Simulation summary

## Pb2MgSeTe2 [P3m1], In substituting for Pb (next to 6 Te), 1 in 8
PBEsol results
unit-cell edge length a: 4.311 Å
unit-cell parameter c: 10.73 Å
⟨d_NN⟩ (dopant site, 6-fold coordination): 3.124 Å
volumetric strain based on volume per atom: -0.994 %

## cubic CsO₄Cl [F-43m]
r²SCAN results
unit-cell edge length a: 7.866 Å
theoretical density: 3.171 g/cc
mean nearest-neighbor separation: 1.760 Å
shortest interatomic contact: 1.449 Å
observed: a = 8 Å (H0_5, high-temperature cubic form, above 230 C); CsO4Cl (Pnma): density 3.33 g/cm³ (277 K)